First-principles data

When Ag3K2RbAs2 [R-3m] is calculated with r²SCAN's bands fitted to HSE06's (with spin-orbit coupling), the band gap of the bands used, in HSE06 with spin-orbit coupling is 1.54 eV. When Cu2ZnGeTe2S2 [Pmn21] is calculated with r²SCAN's bands fitted to HSE06's (with spin-orbit coupling), the band gap of the bands used, in HSE06 with spin-orbit coupling is 1.35 eV. When orthorhombic InS [Pnnm] is calculated with r²SCAN's bands fitted to HSE06's (with spin-orbit coupling), the band gap of the bands used, in HSE06 with spin-orbit coupling is 1.81 eV. We ran r²SCAN's bands fitted to HSE06's (with spin-orbit coupling) on CdAlSbTe [R3m] and found that its band gap of the bands used, in HSE06 with spin-orbit coupling is 1.74 eV. When BiRbO2 [C2/c] is calculated with r²SCAN's bands fitted to HSE06's (with spin-orbit coupling), the band gap of the bands used, in HSE06 with spin-orbit coupling is 2.91 eV. We ran r²SCAN's bands fitted to HSE06's (with spin-orbit coupling) on SnHfO4 [Cmmm] and found that its band gap of the bands used, in HSE06 with spin-orbit coupling is 4.16 eV. We ran r²SCAN's bands fitted to HSE06's (with spin-orbit coupling) on Rb3SeS2 [P-62m] and found that its band gap of the bands used, in HSE06 with spin-orbit coupling is 2.01 eV. When chalcopyrite-type ZnSiP2 is calculated with r²SCAN's bands fitted to HSE06's (with spin-orbit coupling), the band gap of the bands used, in HSE06 with spin-orbit coupling is 1.98 eV. When CdAg2GeSe4 [I-4] (temperature: 600, bands: hse06, carriers: electrons, doping: 19) is calculated with r²SCAN's bands fitted to HSE06's (with spin-orbit coupling), the band gap of the bands used, in HSE06 with spin-orbit coupling is 1.08 eV. We ran r²SCAN's bands fitted to HSE06's (with spin-orbit coupling) on CdMg2TeSe2 [Cmc2_1] and found that its band gap of the bands used, in HSE06 with spin-orbit coupling is 2.63 eV. When NbTl3Se4 [I-43m] is calculated with r²SCAN's bands fitted to HSE06's (with spin-orbit coupling), the band gap of the bands used, in HSE06 with spin-orbit coupling is 2.26 eV. When Te2Se3Br [P-1] is calculated with r²SCAN's bands fitted to HSE06's (with spin-orbit coupling), the band gap of the bands used, in HSE06 with spin-orbit coupling is 1.16 eV. We ran r²SCAN's bands fitted to HSE06's (with spin-orbit coupling) on BaSe2S [P2_1] (temperature: 300, bands: hse06, carriers: holes, doping: 19) and found that its band gap of the bands used, in HSE06 with spin-orbit coupling is 2.04 eV. We ran r²SCAN's bands fitted to HSE06's (with spin-orbit coupling) on Li2PdO2 [Immm] and found that its band gap of the bands used, in HSE06 with spin-orbit coupling is 3.29 eV. When SiTeS [P-1] (temperature: 600, bands: hse06, carriers: electrons, doping: 19) is calculated with r²SCAN's bands fitted to HSE06's (with spin-orbit coupling), the band gap of the bands used, in HSE06 with spin-orbit coupling is 2.47 eV. We ran r²SCAN's bands fitted to HSE06's (with spin-orbit coupling) on LiAgGa2S4 [I-4] and found that its band gap of the bands used, in HSE06 with spin-orbit coupling is 3.20 eV.